Computed values

otherwise H-passivated Ge(001)-(2×1) surface, band of the bend of GeH bonded to two Ge (the higher in wavenumber of 2 such; one mode per cell) at the reacting site after the step GeH3* → GeH* + H2(g) (at the two atoms of one dimer (Ge-GeH3 and Ge-H)), 2.6 nm² surface cell / DFT (PBEsol) (remark: not checked against measurements; the product may have lower forms; rough, from few k-points) / total in-plane IR intensity per cell (both components added): 440 km/mol